Computed values

At the HSE06 level, ordered ZnBeSe₁.₅S₀.₅ in C2 shows a calculated Eg^dir of 3.58 eV. At the r2SCANh level, MoBe2C2 in P63/mmc shows a calculated Eg^dir of 0.22 eV, a density of 5.73 g/cm^3 and an energy relative to the most stable decomposition products of 5 meV atom⁻¹. According to r2SCAN+rVV10, LaHfSbO₆ in P2₁/c has a calculated Eg^dir of 4.44 eV. According to r2SCAN, BaCr₂SnS₅ in P1̄ has a calculated Eg^dir of 1.44 eV. According to HSE06, ZnGe(NH₃)₂(NH)S₂ in R3 has a calculated Eg^dir of 3.12 eV, a density of 1.48 g/cm^3 and an energy relative to the most stable decomposition products of 43 meV atom⁻¹. According to r2SCAN+rVV10, Y₂BiO₅ in P1̄ has a calculated Eg^dir of 1.30 eV. At the r2SCAN+rVV10 level, RhVS₄ in P2/c shows a calculated Eg^dir of 0.42 eV. According to HSE06, magnesium metasilicate in P6₃/mmc has a calculated Eg^dir of 5.68 eV. In experiments on MgSiO3 (enstatite, Pbca), the band gap is 8.8 eV (300 K, normal-incidence specular reflectance). At the r2SCAN+U level, LaCu₃Ta₂Tc₂O₁₂ in Pn3̄ shows a calculated Eg^dir of 0.31 eV. According to HSE06, Fe₃GaO₆ in Pna2₁ has a calculated Eg^dir of 3.43 eV. At the HSE06 level, tribarium tungstate in P2₁/c shows a calculated Eg^dir of 4.40 eV and a calculated Eg^SOC of 4.24 eV. According to HSE06, Si₈C₃F₂₂ in C2 has a calculated Eg^dir of 7.76 eV. According to HSE06, Na₇NbO₆ in P2₁3 has a calculated Eg^dir of 3.46 eV and a calculated Eg^SOC of 3.46 eV. According to r2SCAN, Ca3ScAlSb4 in Pnnm has a calculated Eg^dir of 0.10 eV. At the HSE06 level, Zn3Fe2GeS8 in Pc shows a calculated Eg^dir of 2.42 eV. At the HSE06 level, YPdF7 in P21 shows a calculated Eg^dir of 4.05 eV.